SrCaN4 (No. 5)
functional: r2SCAN+D4
electronic DOS in a window of about ±0.4 eV centered on the Fermi energy: 0.450 states/eV per atom

MgGdSc2Pt2 (No. 12)
functional: r²SCAN
electronic DOS in a window of about ±0.4 eV centered on the Fermi energy: 0.711 states/eV per atom
spin polarization ratio near the Fermi energy: -1.86 %
highest phonon frequency at q = 0 for the cell used in the calculation: 302.9 cm-1
max. atomic spin moment m_s: 7.219 μ_B

Sc4Zr2In2ON (No. 139)
functional: r²SCAN
electronic DOS in a window of about ±0.4 eV centered on the Fermi energy: 0.649 states/eV per atom
highest phonon frequency at q = 0 for the cell used in the calculation: 510.5 cm-1
ΔH_mix relative to Sc2ZrInO (P4/mmm) and Sc2ZrInN (P4/mmm): -2.480 meV/atom

MgIn3Ga2O8 (No. 44)
functional: BLYP
electronic DOS in a window of about ±0.4 eV centered on the Fermi energy: 0.096 states/eV per atom

Rh4As4Te3S (Cm), on the lattice of Rh4As4Se3S
functional: GGA-PBEsol
electronic DOS in a window of about ±0.4 eV centered on the Fermi energy: 0.117 states/eV per atom

Mg3La2Ag (Pmm2)
functional: HSE
electronic DOS in a window of about ±0.4 eV centered on the Fermi energy: 0.674 states/eV per atom

BaCuSnGe2 (No. 107)
functional: HSE
electronic DOS in a window of about ±0.4 eV centered on the Fermi energy: 0.240 states/eV per atom
highest phonon frequency at q = 0 for the cell used in the calculation: 187.8 cm-1
ΔH_mix relative to BaCuSn3 (I4mm) and BaCuGe3 (I4mm): 24.72 meV/atom

Pd9CdIn2 (P-3m1)
functional: DFT-LDA
electronic DOS in a window of about ±0.4 eV centered on the Fermi energy: 0.820 states/eV per atom
ΔH_mix relative to Pd3In (Pm-3m) and Pd3Cd (Pm-3m): 2.088 meV/atom

CoMnB (No. 69)
functional: r²SCAN
electronic DOS in a window of about ±0.4 eV centered on the Fermi energy: 0.697 states/eV per atom
spin polarization ratio near the Fermi energy: -21.94 %
highest phonon frequency at q = 0 for the cell used in the calculation: 591.1 cm-1
max. atomic spin moment m_s: 1.867 μ_B

Na2Pd3 (C2/m)
functional: PBEsol+SOC
electronic DOS in a window of about ±0.4 eV centered on the Fermi energy: 0.763 states/eV per atom

Hf2ZrTi6CN2 (No. 8)
functional: AM05
electronic DOS in a window of about ±0.4 eV centered on the Fermi energy: 0.676 states/eV per atom
ΔH_mix relative to Zr3Ti6CN2 (C2/m) and Hf3Ti6CN2 (C2/m): 1.807 meV/atom

YZr4O9 (P1), at 5 GPa
functional: r2SCAN+D3(BJ)
electronic DOS in a window of about ±0.4 eV centered on the Fermi energy: 0.289 states/eV per atom

Lu2InSn3O6 (No. 12)
functional: MS-PBEl
electronic DOS in a window of about ±0.4 eV centered on the Fermi energy: 0.129 states/eV per atom

CuPt3Cd8 (No. 221)
functional: r²SCAN
electronic DOS in a window of about ±0.4 eV centered on the Fermi energy: 0.361 states/eV per atom
highest phonon frequency at q = 0 for the cell used in the calculation: 160.0 cm-1
ΔH_mix relative to PtCd2 (Fm-3m) and CuCd2 (Fm-3m): 8.395 meV/atom

Ir2PtRhAl2 (No. 99)
functional: r²SCAN
remark: doubtful
electronic DOS in a window of about ±0.4 eV centered on the Fermi energy: 0.717 states/eV per atom

Ti2Rh2Co3Ni (No. 69)
functional: r²SCAN
electronic DOS in a window of about ±0.4 eV centered on the Fermi energy: 1.013 states/eV per atom
highest phonon frequency at q = 0 for the cell used in the calculation: 291.4 cm-1
ΔH_mix relative to TiRhCo2 (P4/mmm) and TiRhNi2 (P4/mmm): 7.183 meV/atom

Ba3SrAu4Sn2 (No. 5)
functional: GGA-PBEsol
electronic DOS in a window of about ±0.4 eV centered on the Fermi energy: 0.418 states/eV per atom
modulus of rigidity (Hill average): 20.54 GPa
Hill-averaged Young's modulus: 54.16 GPa
highest phonon frequency at q = 0 for the cell used in the calculation: 120.8 cm-1
ΔH_mix relative to Ba2Au2Sn (Immm) and Sr2Au2Sn (Immm): 5.021 meV/atom
ν (Hill average): 0.318

Ru4Cu3NiP4 (No. 215)
functional: DFT-LDA
remark: doubtful
electronic DOS in a window of about ±0.4 eV centered on the Fermi energy: 0.416 states/eV per atom

NiAu3 (No. 12)
functional: r²SCAN
electronic DOS in a window of about ±0.4 eV centered on the Fermi energy: 0.831 states/eV per atom
highest phonon frequency at q = 0 for the cell used in the calculation: 238.0 cm-1

CrWCl4F2 (No. 2)
functional: MVS
electronic DOS in a window of about ±0.4 eV centered on the Fermi energy: 0.486 states/eV per atom
spin polarization ratio near the Fermi energy: -35.71 %
max. atomic spin moment m_s: 3.359 μ_B

NbGa3 (I4/mmm)
functional: r²SCAN
electronic DOS in a window of about ±0.4 eV centered on the Fermi energy: 0.160 states/eV per atom
highest phonon frequency at q = 0 for the cell used in the calculation: 272.1 cm-1

Ba2CoO3 (No. 71)
functional: DFT-LDA
electronic DOS in a window of about ±0.4 eV centered on the Fermi energy: 0.623 states/eV per atom
spin polarization ratio near the Fermi energy: -82.07 %
max. atomic spin moment m_s: 1.386 μ_B

chromium monocarbide (CrC) (No. 225)
functional: AM05
electronic DOS in a window of about ±0.4 eV centered on the Fermi energy: 0.916 states/eV per atom
spin polarization ratio near the Fermi energy: 43.08 %
max. atomic spin moment m_s: 1.184 μ_B

Ir4NiPd3Si4 (No. 121)
functional: HSE12
electronic DOS in a window of about ±0.4 eV centered on the Fermi energy: 0.375 states/eV per atom